Calculated properties

sinoite (disilicon dinitride oxide), tungsten in an interstitial position / DD-RSH-CAM / distance between W and its nearest neighbor O in the +4 charge state: 2.02 angstrom / distance between W and its nearest neighbor O in the +3 charge state: 2.12 angstrom / distance between W and its nearest neighbor O in the +2 charge state: 2.17 angstrom / distance between W and its nearest neighbor N in the +1 charge state: 2.23 angstrom / distance between W and its nearest neighbor N in the 0 charge state: 2.19 angstrom / distance between W and its nearest neighbor N in the -1 charge state: 2.19 angstrom
anatase TiO2 [I41/amd], interstitial W / r2SCAN / distance between W and its nearest neighbor O in the +6 charge state: 1.78 angstrom / distance between W and its nearest neighbor O in the +5 charge state: 1.91 angstrom / distance between W and its nearest neighbor O in the +4 charge state: 1.92 angstrom / distance between W and its nearest neighbor O in the +2 charge state: 1.94 angstrom
trigonal yttrium oxide fluoride, tungsten-for-yttrium substitution / HSE06 / distance between W and its nearest neighbor O in the +3 charge state: 1.79 angstrom / displacement of W from the lattice site in charge state +3: 0.27 angstrom / distance between W and its nearest neighbor O in the +2 charge state: 1.82 angstrom / displacement of W from the lattice site in charge state +2: 0.23 angstrom / distance between W and its nearest neighbor O in the +1 charge state: 1.96 angstrom / displacement of W from the lattice site in charge state +1: 0.16 angstrom
triclinic hafnium zirconate (HfZrO4) [P-1], tungsten-for-zirconium substitution, chemically ordered alloy / r2SCAN (remark: this charge state isn't settled) / distance between W and its nearest neighbor O in the -2 charge state: 2.09 angstrom / displacement of W from the lattice site in charge state -2: 0.20 angstrom
β-gallia, tungsten in an interstitial position / HSE06 (remark: this charge state isn't settled) / distance between W and its nearest neighbor O in the +6 charge state: 1.77 angstrom / distance between W and its nearest neighbor O in the +5 charge state: 1.94 angstrom / distance between W and its nearest neighbor O in the +4 charge state: 1.99 angstrom / distance between W and its nearest neighbor O in the +3 charge state: 1.99 angstrom / distance between W and its nearest neighbor O in the +2 charge state: 1.99 angstrom
polar orthorhombic zirconium oxide, tungsten-for-zirconium substitution / r2SCAN / distance between W and its nearest neighbor O in the -4 charge state: 2.04 angstrom / displacement of W from the lattice site in charge state -4: 0.84 angstrom
rutile stannic oxide, tungsten in an interstitial position / r2SCAN (remark: the guest may have taken a host atom's site) / distance between W and its nearest neighbor O in the +6 charge state: 1.78 angstrom
tetragonal hafnium orthosilicate (HfSiO4) [I4_1/amd], tungsten in an interstitial position / DD-RSH-CAM / distance between W and its nearest neighbor O in the -1 charge state: 2.14 angstrom / distance between W and its nearest neighbor O in the -2 charge state: 2.15 angstrom / distance between W and its nearest neighbor O in the -4 charge state: 2.15 angstrom